Calculated properties

Σ81 (778)[1-10] symmetric tilt grain boundary in bcc W | GGA-PBEsol (remark: not checked against measurements) | work of separation of the interface 5.42 J/m²